Computed values

Within VASP (LDA), 30 nm of Ge with 2×10¹⁹ cm⁻³ P on 1×10¹⁷ cm⁻³ Ga, after 1300 s at 680 °C is found to have an active dopant at the surface of 1.76 10¹⁹ cm⁻³.

Within DFT (PBE), an AuBa2(0001) slab (P-3m1) is found to have a surface energy of 0.2 J/m2.

Within r2SCAN meta-GGA, TiYO3I (C2/m) is found to have a formation energy of -3.2 eV/atom.

ZrGeO4 (I41/a) was studied in HSE06 hybrid DFT, where its theoretical band gap equals 5.8 eV.